Simulation summary

With r²SCAN, we obtain for monoclinic hafnium oxide (space group P21/c) (remark: doubtful: it includes the strain energy of another functional's geometry) an energy difference ΔE with respect to the Pca21 phase of -20.72 meV atom⁻¹.